We ran DFT-PBEsol on orthorhombic ordered In$_{0.8}$Al$_{0.2}$P$_{0.8}$Sb$_{0.2}$ (space group Imm2) and found that its volume per atom is 26 Å³/atom.
We ran DFT (LDA) on a (010)-oriented monoclinic CdClO$_2$Sb surface (space group P2$_1$/m) (film thickness 8.0 Å) (remark: doubtful: it includes the strain energy of another functional's geometry) and found that its specific surface energy is 0.7 J/m².
When a neutral Ti vacancy in cubic BeTi (space group Pm$\bar{3}$m) (Be-rich limit, 64-atom supercell) is calculated with PET-OMat-S+D3(BJ) (machine-learned potential), the energy of formation is 2.6 eV.
When a (010)-oriented monoclinic BrHK$_2$O surface (space group P2$_1$/m) (film thickness 8.4 Å) is calculated with DFT (LDA) (remark: doubtful: it includes the strain energy of another functional's geometry), the specific surface energy is 0.3 J/m².
We ran DFT-PBEsol on a sheet of GaAlSe3 and found that its valence band maximum below the vacuum level is 6.1 eV.
We ran DFT-r2SCAN on a neutral Au vacancy (site 7 of 7) in orthorhombic Au$_{14}$GeMn (space group Amm2) (supercell of 32 atoms) and found that its D(E) averaged from about 0.4 eV below to about 0.4 eV above E$_F$ is 0.335 states/eV per atom, its degree of spin polarisation around E$_F$ is -6.06 %, its total magnetization of the cell is 8.655 μ_B and its largest local spin magnetic moment μ$_{spin}$ is 4.389 μ_B.
When a (10$\bar{1}$0)-oriented hexagonal Al$_3$RuTa$_2$ surface (space group P6$_3$/mmc) (film thickness 4.4 Å) is calculated with DFT-HSE06, the D(E) averaged from about 0.2 eV below to about 0.2 eV above E$_F$ is 0.347 states/eV per atom.
When a neutral Sb vacancy (site 2 of 5) in monoclinic Ga$_6$PSb$_5$ (space group Pm) (supercell of 24 atoms) is calculated with DFT (LDA), the D(E) averaged from about 0.4 eV below to about 0.4 eV above E$_F$ is 0.141 states/eV per atom.
We ran DFT-PBEsol on a (100)-oriented tetragonal Cu$_8$Ir surface (space group I4/mmm) (film thickness 7.6 Å) and found that its specific surface energy is 1.9 J/m².
When orthorhombic Co$_2$TiV$_{13}$ (space group Imma) (pair in the middle configuration) is calculated with DFT-HSE06, the D(E) averaged from about 0.4 eV below to about 0.4 eV above E$_F$ is 0.831 states/eV per atom.
We ran r2SCAN+SOC on L12 NbRh$_3$ and found that its D(E) averaged from about 0.2 eV below to about 0.2 eV above E$_F$ is 0.525 states/eV per atom and its ⟨v$_F$⟩ is 5.454 10⁵ m/s.
When tetragonal Au$_2$SrZn$_2$ (space group I4/mmm) is calculated with PBEsol+SOC, the formation energy is -0.5 eV/atom.
When tetragonal MgNi$_2$Si$_2$ (space group I4/mmm) is calculated with DFT (LDA), the D(E) averaged from about 0.2 eV below to about 0.2 eV above E$_F$ is 0.499 states/eV per atom.
When a (100)-oriented orthorhombic Ca$_2$HfO$_4$ surface (space group Pbam) (film thickness 5.7 Å) is calculated with DFT (LDA), the valence band maximum below the vacuum level is 5.4 eV.
We ran DFT-r2SCAN on the (010) surface of NiAs-type IrSn (space group P63/mmc) (10.3 Å film) and found that its D(E) averaged from about 0.2 eV below to about 0.2 eV above E$_F$ is 0.368 states/eV per atom.
We ran DFT-PBEsol on tetragonal Mo$_3$Nb$_2$ (space group P4/mmm) and found that its D(E) averaged from about 0.4 eV below to about 0.4 eV above E$_F$ is 0.605 states/eV per atom.